Simulation summary

Task: estimate the r²SCAN+rVV10 result for NiIrCl6 (P-31c, No. 163).
Answer: density ρ 4.50 g/cm^3, energy relative to competing phases -27 meV/atom, cohesive energy (E_coh) 3.41 eV per atom and electronic density of states at the Fermi level N(EF) 0.64 per eV per atom